Task: estimate the DFT-HSE06 result for rhombohedral Pb3 S1 Sn1 Te3 (#160).
Answer: calculated direct gap E_g,dir 0.879 eV

Task: estimate the DFT-r2SCAN result for B33 NiTi (-1% biaxial strain in the (001) plane) (remark: without LO-TO splitting).
Answer: highest Γ-point phonon frequency 261 cm^-1

Task: estimate the MACE-MPA-0 (machine-learned potential) result for trigonal Au2 Mg6 Pd1 (#164).
Answer: arithmetic mean of the Voigt and Reuss shear moduli 17.45 GPa, aggregate Young's modulus Y (VRH) 47.51 GPa, C11 99.70 GPa, C12 58.36 GPa, C13 22.56 GPa and C33 109.9 GPa

Q: What does SevenNet-0 (machine-learned potential) give for hexagonal Lu1 N4 Sc3 (#187) (remark: without LO-TO splitting)?
A: The highest Γ-point phonon frequency is 603 cm^-1.